Within PBE, a neutral Zr vacancy (14-fold site) in Zr2TiPtSi4 [Pm] (32-atom cell, from the pure elements) is found to have a defect formation energy of 3.2 eV.
Within MACE-MPA-0 (machine-learned potential), a neutral Cu vacancy (site 6 of 6) in Ag7Cu6Al [Pm] (28-atom cell, from the pure elements) is found to have a defect formation energy of 0.6 eV.
Within PBE, a neutral Fe vacancy in C15 HfFe2 [Fd-3m] (24-atom cell, Fe-rich) is found to have a defect formation energy of 3.0 eV.
A neutral Pb interstitial in PbSiC2 [P-4m2] (32-atom cell, from the pure elements) was studied in PBE (remark: doubtful), where its defect formation energy equals 7.6 eV.
Within LDA, a neutral interstitial F atom ($\mathrm{F_{i}}$) in PbSiGe$_{2}$ [P$\bar{4}$m2] (32-atom cell, from the pure elements) (remark: doubtful: it includes the strain energy of another functional's geometry) is found to have a defect formation energy of -2.6 eV.
Within LDA, a neutral Te-on-S antisite ($\mathrm{Te_{S}}$) in ordered PbS$_{0.8}$Te$_{0.2}$ [I4/m] (30-atom cell, from the pure elements) is found to have a defect formation energy of 0.7 eV.
A neutral interstitial H atom ($\mathrm{H_{i}}$) in ordered Mg$_{0.25}$Cd$_{0.25}$Zn$_{0.5}$O [P3m1] (48-atom cell, from the pure elements) was studied in MACE-MPA-0+D3(BJ) (machine-learned potential), where its defect formation energy equals 0.6 eV.
Within PBEsol, a neutral vacant Sb site ($\mathrm{Va_{Sb}}$) in Mo$_{6}$GaSb [Pm$\bar{3}$] (32-atom cell, from the pure elements) (remark: doubtful: it includes the strain energy of another functional's geometry) is found to have a defect formation energy of 1.6 eV.
A neutral B interstitial in Ti4NbN5 [C2/m] (30-atom cell, from the pure elements) was studied in LDA (remark: doubtful: it includes the strain energy of another functional's geometry), where its defect formation energy equals 3.5 eV.
Within PET-MAD-S 1.6 (machine-learned potential), a neutral Zr-on-Ta antisite ($\mathrm{Zr_{Ta}}$) (site 1 of 2) in ZrTa$_{2}$Nb$_{3}$N$_{6}$ [Cm] (36-atom cell, from the pure elements) is found to have a defect formation energy of -1.3 eV.
A neutral vacant As site ($\mathrm{Va_{As}}$) (site 1 of 3) in ordered GaSb$_{0.5}$As$_{0.5}$ [P3m1] (36-atom cell, from the pure elements) was studied in WC (remark: doubtful: it includes the strain energy of another functional's geometry), where its defect formation energy equals 3.0 eV.
Within SevenNet-l3i5 (machine-learned potential), a neutral Zn-on-Mg antisite ($\mathrm{Zn_{Mg}}$) (site 2 of 3) in Mg$_{5}$ZnO$_{6}$ [Cmmm] (24-atom cell, from the pure elements) is found to have a defect formation energy of 2.8 eV.
A neutral O interstitial in NaSb [P21/c] (32-atom cell, Sb-rich) was studied in PBE (remark: doubtful: it includes the strain energy of another functional's geometry), where its defect formation energy equals -2.2 eV.
A neutral P-on-Br antisite ($\mathrm{P_{Br}}$) in a sheet of MoPBr (36-atom cell, from the pure elements) was studied in PBE, where its defect formation energy equals -0.1 eV.
A neutral interstitial H atom ($\mathrm{H_{i}}$) in Pt$_{2}$Al$_{3}$ [P$\bar{3}$m1] (30-atom cell, Al-rich) was studied in PBE, where its defect formation energy equals 0.7 eV.
Within PBE, a neutral Zn-on-Mg antisite (site 2 of 2) in MgZn2O3 [Cm] (36-atom cell, from the pure elements) is found to have a defect formation energy of 2.4 eV.
Within LDA, a neutral vacant C site ($\mathrm{Va_{C}}$) (next to 2 Nb and 3 Ta) in ordered Ta$_{0.5}$Nb$_{0.5}$C [P$\bar{6}$m2] (48-atom cell, from the pure elements) is found to have a defect formation energy of 1.3 eV.
A neutral Mg-on-In antisite (next to 10 In and 2 Mg) in MgIn5 [P-62m] (36-atom cell, In-rich) was studied in PBE, where its defect formation energy equals -0.1 eV.
Within revPBE, a neutral Mg-on-Zn antisite ($\mathrm{Mg_{Zn}}$) (site 5 of 5) in MgZn$_{5}$O$_{6}$ [P3m1] (36-atom cell, from the pure elements) (remark: doubtful: it includes the strain energy of another functional's geometry) is found to have a defect formation energy of -2.4 eV.
Within r2SCAN+D3(BJ), a neutral vacant Se site ($\mathrm{Va_{Se}}$) (site 2 of 3) in a sheet of ZrSSe (24-atom cell, from the pure elements) (remark: doubtful: it includes the strain energy of another functional's geometry) is found to have a defect formation energy of 3.2 eV.
A neutral vacant Ti site ($\mathrm{Va_{Ti}}$) in C49 titanium disilicide [Cmcm] (30-atom cell, Si-rich) was studied in PET-OMat-S (machine-learned potential), where its defect formation energy equals 1.3 eV.
A neutral vacant La site ($\mathrm{Va_{La}}$) in hexagonal lanthanum chloride [P6$_{3}$/m] (24-atom cell, La-rich) was studied in MACE-MPA-0 (machine-learned potential), where its defect formation energy equals 11.9 eV.
Within PBEsol, a neutral Cu-on-W antisite ($\mathrm{Cu_{W}}$) (6-fold site) in CuGaW$_{2}$O$_{8}$ [P2] (24-atom cell, from the pure elements) (remark: doubtful) is found to have a defect formation energy of 8.0 eV.
A neutral Ge-on-Si antisite ($\mathrm{Ge_{Si}}$) (next to 1 Ge and 3 Si) in ordered Sn$_{0.3}$Ge$_{0.4}$Si$_{0.3}$ [Cm] (30-atom cell, from the pure elements) was studied in PBEsol+D3(BJ) (remark: doubtful: it includes the strain energy of another functional's geometry), where its defect formation energy equals -0.1 eV.